Computed values

Crystal  Space group  Theory  Result
FeSc3  Immm, no. 71  r2SCAN meta-GGA  ħω_p 2.41 eV; root-mean-square Fermi velocity 2.37 ×10⁵ m/s; bulk resistivity × electron mean free path 21.4 ×10⁻¹⁶ Ω m²; minimum plasma frequency 1.40 eV; plasma frequency along the direction where it is highest 3.25 eV; ρλ product along the best axis 12.1 ×10⁻¹⁶ Ω m²
C10H15NO2S  P21  r2SCAN+rVV10 shifted to the HSE06 gap  direct absorption edge (α = 1 μm⁻¹) 6.16 eV; calculated E_onset − E_g 0.02 eV; direct absorption edge (α = 10 μm⁻¹) 6.26 eV; α_dir(589 nm) 0.00 per μm; ideal solar conversion efficiency of a 0.5 micron thick PV cell without phonon-assisted absorption 0.0 %
GaCuY2  P4/mmm, no. 123  r2SCAN meta-GGA  λ at the reflectance dip 420 nm; reflectance at the dip minimum 45 %
In5Hf2Mg  Pbam, no. 55  r2SCAN meta-GGA  real permittivity ε′ at 633 nm 3.5; imaginary dielectric function ε_2(633 nm) 24
CrCo2NaF8  Cmmm, no. 65  r2SCAN+U  V_zz at the Na nucleus -1.43 ×10²¹ V/m²; asymmetry parameter η of the Na EFG tensor 0.84; Na quadrupolar coupling constant C_Q (absolute value) 3.60 MHz; highest NQR transition frequency for Na 2.00 MHz; V_zz at the Co nucleus -9.60 ×10²¹ V/m²; asymmetry parameter η of the Co EFG tensor 0.20
AgMgF6  P-31c  r2SCAN meta-GGA  electron density-of-states effective mass 17 mₑ; N_C (300 K) 1.8e+21 cm⁻³; separation between the lowest conduction band and the next one of the same spin 0.30 eV; hole mass 26 mₑ; effective hole mass for density of states calculations 15 mₑ; VB effective density of states at 300 K 1.5e+21 cm⁻³
CuF2  P42/mnm, no. 136  r2SCAN+U  V_zz at the Cu nucleus 26.5 ×10²¹ V/m²; asymmetry parameter η of the Cu EFG tensor 0.23; Cu quadrupolar coupling constant C_Q (absolute value) 141 MHz; highest NQR transition frequency for Cu 71.0 MHz; V_zz at the F nucleus -9.57 ×10²¹ V/m²; asymmetry parameter η of the F EFG tensor 0.94
Ga5PtIrLa  Imm2, no. 44  r2SCAN meta-GGA  colour parameter L* 79; a* (CIELAB colour) 2; CIELAB b* 4; chroma in the CIE L*a*b* colour space 4
C14H16N2OPd  P-1  r2SCAN+rVV10 shifted to the HSE06 gap  refractive index at 589 nm for light polarized at 37° to a 1.70; principal refractive index at 589 nm (36° from b) 2.05; index of refraction at 589 nm for light polarized 51° from the c-axis 2.20
Fe3Ca3N5  P-1, no. 2  r2SCAN meta-GGA  ΔE_hull 0.0 meV per atom; cohesive energy E_c 4.75 eV/atom; ρ_calc 4.07 g/cm^3
K2Te2O7  Imma, no. 74  r2SCAN with spin–orbit coupling  valence-band spin splitting Δ_v 0.00 meV; spin-splitting coefficient α_VB 0.00 eV Å; energy separation of the spin-split conduction bands 0.00 meV; SOC-induced spin-splitting parameter α (conduction band) 0.00 eV Å
Na2BaCrO4  I-42m  r2SCAN+U shifted to the HSE06 gap  n(0) 1.82; electronic part of the relative permittivity (ε_el) 3.29; n(589 nm) 1.85; Δn (long-wavelength limit) 0.000; birefringence at a wavelength of 589 nm 0.003; Abbe number V_d 29
Li2Sr8B22O43H2  P-1, no. 2  r2SCAN meta-GGA  V_zz at the Li nucleus 0.193 ×10²¹ V/m²; asymmetry parameter η of the Li EFG tensor 0.43; Li quadrupolar coupling constant C_Q (absolute value) 0.187 MHz; highest NQR transition frequency for Li 0.096 MHz; V_zz at the H nucleus 4.45 ×10²¹ V/m²; asymmetry parameter η of the H EFG tensor 0.04
ScNiAg2F7  Imm2, no. 44  r2SCAN+U  ρ_calc 4.94 g/cm^3
Fe2CuO4  P4122, no. 91  r2SCAN+U  volume per atom 10.6 A^3/atom
Zn6Ag5Mg  Immm, no. 71  r2SCAN meta-GGA  ħω_p (intraband, unscreened) 8.18 eV; minimum principal-axis bare plasma energy ħω_p,min 8.02 eV; lowest plasmon frequency 10.34 eV; −ε_1/ε_2 at 633 nm 0.99; solar absorptance α_s (opaque) 19 %; visible transmittance T_vis at a film thickness of 10 nm 23 %
Co2Cr  Cmcm, no. 63  r2SCAN meta-GGA  Cr 3d orbital occupancy per atom 5.2; mean energy of the filled chromium 3d states measured from the Fermi level -2.28 eV; Co 3d orbital occupancy per atom 7.8; mean energy of the filled cobalt 3d states measured from the Fermi level -2.42 eV
AgPtCa2  P21/m, no. 11  r2SCAN meta-GGA  elastic modulus c44 33.9 GPa; elastic modulus c55 20.7 GPa; elastic modulus c66 32.0 GPa; elastic modulus c15 6.5 GPa; elastic modulus c25 0.0 GPa; elastic modulus c35 2.3 GPa
CuAg3O2  R-3m, no. 166  r2SCAN with spin–orbit coupling  band gap E_g including spin-orbit coupling (r2SCAN) 0.30 eV
LuSi  Cmcm, no. 63  r2SCAN meta-GGA  V_zz at the Lu nucleus -3.69 ×10²¹ V/m²; asymmetry parameter η of the Lu EFG tensor 0.46; Lu quadrupolar coupling constant C_Q (absolute value) 312 MHz; highest NQR transition frequency for Lu 65.3 MHz; V_zz at the Si nucleus -2.57 ×10²¹ V/m²; asymmetry parameter η of the Si EFG tensor 0.54
GaWMn2  Fm-3m, no. 225  r2SCAN meta-GGA  C_abs/V of a small sphere in water (400–700 nm) 9.2 μm²/μm³; C_abs/V of a small sphere in water (700–1350 nm) 4.6 μm²/μm³
Ir2NiV3  Cmmm, no. 65  r2SCAN meta-GGA  interband imaginary permittivity ε″ at 3 eV 24; interband imaginary permittivity ε″ at 5 eV 10
Sc4Co3Pt  R-3m  r2SCAN meta-GGA  ħω_p 4.40 eV; root-mean-square Fermi velocity 5.90 ×10⁵ m/s; bulk resistivity × electron mean free path 15.6 ×10⁻¹⁶ Ω m²; minimum plasma frequency 4.35 eV; plasma frequency along the direction where it is highest 4.50 eV; ρλ product along the best axis 15.1 ×10⁻¹⁶ Ω m²
Sb2S6O21  P-1  r2SCAN+rVV10  calculated direct band gap with SOC 4.89 eV